Calculated properties

trigonal InGa$_{2}$Al$_{3}$N$_{6}$ (space group #156)
functional: PBE0@PBE
calculated smallest direct gap: 3.014 eV

monoclinic CsBrCl$_{6}$ (space group #12)
functional: DFT (PBEsol)
volume: 32.6 Å³/atom

tetragonal Hg$_{4}$P$_{2}$BrCl (space group #82)
functional: HSE12s
calculated band gap: 1.64 eV

CdHgSeTe (space group Pmm2), +1% biaxial strain in the (010) plane
functional: LAK
volume: 34.7 Å³/atom

monoclinic benzene (C$_{6}$H$_{6}$) (space group #14)
functional: r2SCAN+D3(BJ)
lowest optical phonon at the zone centre (negative if imaginary): 38.75 cm⁻¹

L12 Ni$_{3}$Fe, +4.5% biaxial strain in the (111) plane, other dimensions held
functional: PBEsol+SOC
net magnetic moment: 1.21 μB/atom
observed: unstrained Ni3Fe (Cu3Au type, Pm-3m): saturation moment per atom = 1.2 μB (ordered, approximate)

Sn2Pb2HgS5 (space group Cm)
functional: DFT (PBEsol)
remark: doubtful: the gap is so narrow that the bands may be crossed or inverted
calculated band gap: 0.10 eV

monoclinic ordered GaTe$_{0.625}$Se$_{0.375}$ (space group #6), Pm order with 19% unlike pairs
functional: PBEsol+D3(BJ)
remark: doubtful: it includes the strain energy of another functional's geometry
energy relative to the Pm order with 36% unlike pairs: -0.824 meV/atom

UAl2 (space group Fd-3m), +2% uniaxial strain along [001]
functional: CHGNet 0.3.0 (machine-learned potential)
volume: 19.2 Å³/atom

orthorhombic Cr$_{2}$Ir (space group #63), +3% biaxial strain in the (001) plane
functional: r2SCAN meta-GGA
remark: doubtful: the average over energy may be far from the value at the Fermi level itself, and can even change the other way
density of states within about 0.2 eV of the Fermi level: 1.082 states/eV per atom

tetragonal Pd$_{5}$Li$_{2}$Sb (space group #139)
functional: OFR2
density of states within about 0.2 eV of the Fermi level: 0.408 states/eV per atom

orthorhombic HfSiO$_{4}$ (hafnium orthosilicate) (space group #65), -1.2% biaxial strain in the (010) plane
functional: r2SCAN meta-GGA
calculated band gap: 2.51 eV
observed: unstrained HfSiO4 (amorphous): band gap = 6.0 eV